DFT results

- Al (space group Fm3̄m), interstitial N paired with W substituting for Al, pair at 2.08 Å in a cell of 108 lattice sites, no bridging host atoms, 3 Al in the first shell of N: PBEsol on rescaled r2SCAN geometries (remark: not checked against measurements; takes r2SCAN's k-mesh correction, which is too large for this functional; the interaction reaches far, so further shells and periodic images may matter) binding energy (positive if they attract) -0.649 eV
- Mg single atom on pristine 1H-phase MoSe₂ monolayer, free-standing: RPBE on r2SCAN+rVV10 geometries (remark: the same calculation in r2SCAN+rVV10 missed its lab check) binding energy (at its deepest site, against the free atom, positive if bound) 0.01 eV